Calculated properties

1. Hg2SeTe (I-42d): DFT (r2SCAN) (remark: without LO-TO splitting) highest phonon wavenumber at q = 0 (without LO–TO splitting) 162 cm-1
2. orthorhombic YInO3, at 1.5 GPa: DFT-PBEsol static dielectric constant ε0 39.7; vs experiment: YInO3 (hexagonal, P63cm) at ambient pressure: static permittivity 10 (298 K, impedance analysis)
3. BeZn3Te4 (P-43m), +0.75% biaxial strain in the (111) plane: DFT-PBEsol theoretical band gap 1.66 eV
4. MnRuNiAl (F-43m), +2.25% uniaxial strain along [001], other dimensions held: SevenNet-0 (machine-learned potential) strain-induced change in total energy 4.360 meV atom⁻¹, longitudinal stress in uniaxial tension (+) or compression (−) 4.881 GPa
5. Gd3RbTl2S6 (C2/m): DFT-PBEsol theoretical band gap 1.09 eV
6. Mg2SnSiN4 (I-42m), -4.5% uniaxial strain along [100], other dimensions held: DFT (r2SCAN) strain-induced change in total energy 17.61 meV atom⁻¹, longitudinal stress in uniaxial tension (+) or compression (−) -10.46 GPa
7. Cs2ThI4Br2 (C2/m): HSE06+BSE (remark: doubtful) Eb^exc of the direct-exciton ground state 1.275 eV, optical gap (lowest bright exciton) 3.009 eV, refractive index at 589 nm including excitonic effects 2.134
8. BaSrBi2O2Te3 (Cm): hybrid DFT (HSE06) formation energy -1.44 eV per atom
9. KRb2Cu3P2 (R-3m): DFT-PBEsol theoretical Eg (direct) 1.306 eV
10. Ta2Zr5 (I4/mmm): hybrid DFT (HSE06) wavenumber of the lowest-lying optical phonon at the Brillouin zone centre (negative if imaginary) 51.66 cm-1
11. fluorite-type SnO2: PBEsol+D3(BJ) (remark: doubtful: it includes the strain energy of another functional's geometry) structural energy difference relative to the Cc form -332.3 meV atom⁻¹
12. HgZnSSe (P3m1), +3% biaxial strain in the (0001) plane: LAK theoretical Eg (direct) 0.596 eV